DFT (r2SCAN) predicts that W_Al in alpha-Al2O3 (spin-polarized, total moment 0 μB at charge state -3 and 1 μB at charge state -4) (remark: one charge is never the lowest (negative U); a lower electronic state was found; an unsure charge correction; one vibration describes it poorly; a lower state was found; such values missed their lab check) has a Huang-Rhys parameter for charge state -3, from the relaxed geometry of charge state -4 of 38, an effective vibrational quantum ħΩ at charge -3 along the generalized coordinate Q between charge states -3 and -4 of 41 meV and an effective vibrational quantum ħΩ at charge -4 along the generalized coordinate Q between charge states -3 and -4 of 45 meV. DFT (r2SCAN) gives the Sn_Zn-H_i associate in wurtzite ZnO (overall spin moment 0 μB when the defect charge is +3, 1 μB when it is +2, metastable arrangement when it is +3) (remark: one charge is never the lowest (negative U); the pair isn't bound at some charges; one vibration describes it poorly; from an extrapolated curve; such values missed their lab check) a Huang-Rhys parameter for charge state +2, from the relaxed geometry of charge state +3 of 13. DFT (r2SCAN) predicts that C on Si's site next to Ge on Si's site in alpha-quartz SiO2 [P3221] (net spin 0 μB at charge 0 and 1 μB at charge -1) (remark: one charge is never the lowest (negative U); one vibration describes it poorly; from an extrapolated curve; such values missed their lab check) has a Huang-Rhys parameter for charge state -1, from the relaxed geometry of charge state 0 of 80. DFT (r2SCAN) predicts that C on O's site in monoclinic ZrO2 [P21/c] (on the O site with 3 Zr neighbours at a mean 2.09 Å, net spin 1 μB at charge +3 and 2 μB at charge +2) (remark: it has rearranged away from the named sites; one charge is never the lowest (negative U); the spin is unsure; one vibration describes it poorly; from an extrapolated curve; such values missed their lab check) has a Huang-Rhys parameter for charge state +2, from the relaxed geometry of charge state +3 of 92. HISS gives C_Si in beta-Si3N4 (spin-polarized, total moment 0 μB at charge state -2 and 1 μB at charge state -3) (remark: one charge is never the lowest (negative U); one vibration describes it poorly; from an extrapolated curve; such values missed their lab check) a Huang-Rhys parameter for charge state -3, from the relaxed geometry of charge state -2 of 58.